[HISS] oxygen vacancy with an added fluorine atom near the interface of SiO2 deposited on the polar faces of GaN, amorphous SiO2 on GaN(000-1) (N face), interface no. 2, 1.4 Å from the interface into the SiO2 (remark: one site in one model; one charge is only metastable; the same calculation in HSE06 missed its lab check): (+1/0) charge transition level above the VBM of GaN = 4.32 eV
[r2SCAN] nitrogen vacancy with an added fluorine atom near the interface of Si3N4 deposited on the polar faces of GaN, amorphous Si3N4 on GaN(0001) (Ga face), interface no. 1, 5.1 Å from the interface into the Si3N4 (remark: one site in one model; a metastable level in HSE06; includes a wider rearrangement of the stack; the same calculation in HSE06 missed its lab check): (+1/0) charge transition level above the VBM of GaN = 1.86 eV
[HSE06] V_N–H complex near the Al2O3/GaN(0001) interface, depth 6.2 Å in the GaN, N-polar (000-1) face against Al2O3, interface 2 (remark: one site in one model; the passivant doesn't stay bonded at the defect; this method missed its lab check): (+2/0) charge transition level above the VBM of GaN = 2.20 eV